First-principles data

r2SCAN predicts that Co6 Ir1 Ni5 (Cmmm, #65) (+3% uniaxial strain along [001]) has a net magnetic moment of 1.3 μB per atom.
r²SCAN+rVV10 gives Al4 Ga2 Ni1 Y1 (R-3m, #166) a density of states within about 0.2 eV of the Fermi level of 0.401 states/eV per atom.
SCAN+rVV10 predicts that S10 Sn1 Zr4 (C2/m, #12) (remark: doubtful: it includes the strain energy of another functional's geometry) has a formation energy of -1.6 eV per atom.
HSE06 predicts that Hf1 S2 Se4 Zr2 (P3m1, #156) (-0.75% biaxial strain in the (0001) plane) has an onset of strong absorption (10 per μm) of 2.031 eV, a reflectance at 589 nm of 39.39 %, a refractive index at 589 nm of 4.260, an extinction coefficient at 589 nm of 0.668, a refractive index at 193 nm of 2.475 and an extinction coefficient at 193 nm of 1.935.
mBEEF gives Ge3 Ni1 S4 (Pmmm, #47) a density of states within about 0.2 eV of the Fermi level of 0.247 states/eV per atom, a spin polarisation near the Fermi level of -36.03 % and a largest spin moment on one atom of 1.285 μB.
vdW-DF-cx gives Sr2TeCl2 (R-3m) (remark: without LO-TO splitting) a highest zone-center phonon frequency of 198 cm⁻¹.
r²SCAN+D3(BJ) gives C16H30Si2 (P-1, #2) (at 0.5 GPa) a lowest optical phonon at the zone centre (negative if imaginary) of 56.40 cm⁻¹.
vdW-DF-cx predicts that Al1 Ga1 O6 W1 (P-31c, #163) (remark: doubtful: it includes the strain energy of another functional's geometry) has a formation energy of -2.4 eV per atom.
LDA gives B19 VPt (Pmma) (at 10 GPa) a density of states within about 0.2 eV of the Fermi level of 0.942 states/eV per atom and a mean Fermi velocity of 3.270 10⁵ m/s.
PBEsol gives Mg3 Se2 Sn1 Te2 (R3m, #160) (+2.4% biaxial strain in the (11-20) plane, other dimensions held) a hole mass (harmonic mean over directions) of 0.494 m_e, an energy relative to the unstrained cell of 10.60 meV/atom and a mean in-plane stress, positive in tension of 2.743 GPa.
r2SCAN predicts that ordered Mn8Si0.5Ge0.5 (C2/m, #12) has a volume of 11 Å³ per atom.
SOGGA predicts that I1 Rb1 (R3m, #160) has a mean electron effective mass of 0.34 electron masses. Experimentally, I1 Rb1 (phase not stated) has an electron mass of 0.72 m_e (polaron mass, at 5 K or lower, cyclotron resonance).
rSCAN gives CoIrGe2 (P21) (remark: doubtful: it includes the strain energy of another functional's geometry) a formation energy of -0.1 eV per atom.
PBEsol predicts that Li2 Pt3 Ti1 (Cmmm, #65) has a formation energy of -0.7 eV per atom.
r2SCAN gives Co1 Ge4 La2 Pt3 (P-4m2, #115) (spins alternating (001) planes) a net magnetic moment of 0.0 μB per atom.
r²SCAN+D3(BJ) gives C8H20AsLiO4 (C2/c, #15) (at 9 GPa) (remark: without LO-TO splitting) a highest zone-center phonon frequency of 3208 cm⁻¹.
PET-OMAD-S (machine-learned potential) predicts that Ta3Cr5 (Cmmm) (+3% uniaxial strain along [010], other dimensions held) has an energy relative to the unstrained cell of 10.96 meV/atom and a uniaxial stress, positive in tension of 8.398 GPa.
SG4 predicts that Ga2 Ge1 O7 Sn1 (Cm, #8) (on the lattice of In2SnGeO7) (remark: doubtful) has a hole mass (harmonic mean over directions) of 1.735 m_e.
HSE06 predicts that Nb3Mo3Ni2 (P4mm) has a density of states within about 0.2 eV of the Fermi level of 0.662 states/eV per atom, a shear modulus (Hill average) of 71.93 GPa, a Young's modulus (Hill average) of 194.3 GPa, an elastic constant C11 of 315.9 GPa, an elastic constant C12 of 152.2 GPa and an elastic constant C13 of 179.5 GPa.
PBEsol gives Bi1 Fe1 O6 Pb2 (Fm-3m, #225) (on the lattice of Ba2FeBiO6) a calculated band gap of 0.0 eV.
HSE06 predicts that Al1 As5 Ga6 N2 (Cm, #8) (-2.4% uniaxial strain along [010]) has a calculated band gap of 0.7 eV.
r²SCAN+D4 predicts that Cd1 Hg2 S2 Se1 (R3m, #160) (-2.25% biaxial strain in the (0001) plane, other dimensions held) has an energy relative to the unstrained cell of 11.96 meV/atom and a mean in-plane stress, positive in tension of -3.186 GPa.
PBEsol predicts that Al1 Ni4 Ti5 (P4/mmm, #123) has a calculated band gap of 0.0 eV.
r2SCAN predicts that Cu5 Ni1 Pt4 (P4/mmm, #123) (+2% biaxial strain in the (001) plane) has a reflectance at 589 nm of 61.08 %, a refractive index at 589 nm of 2.295, a refractive index at 193 nm of 1.378 and an extinction coefficient at 193 nm of 1.607.